Q: What does PET-OMat-S (machine-learned potential) give for lanthanum orthotantalate (LaTaO4) (space group I41/a, tetragonal) (+3.6% biaxial strain in the (001) plane)?
A: The lowest zone-centre optic mode frequency (negative when imaginary) is 82.21 1/cm.

Q: What does PBEsol give for Ba3AlO4F (space group I4/mcm, tetragonal)?
A: The total (electronic + ionic) dielectric constant is 23.8.

Q: What does HSE06 give for RhCuAl6 (space group P4/mmm)?
A: The DOS within ~0.2 eV of EF is 0.338 states/eV per atom.

Task: estimate the LC-ωPBE result for Sc2CuAgSn2S6 (space group Cm, monoclinic).
Answer: calculated bandgap energy 5.84 eV